Simulation summary

[DFT (r2SCAN)] Cu₂Te₂Se in C2/m, same cell size and shape as Ag₂Te₂Se: avg. NN distance rNN = 2.777 angstrom, Cu-site bond length averaged over the 6 nearest neighbours = 2.817 angstrom